Simulation summary

Task: estimate the HSE result for the point defect Pt(i) in 2H-WSe2 in #194 (remark: a lower state may be missing; a further charge may be stable; this method missed its lab check).
Answer: sole stable charge state 0.00 e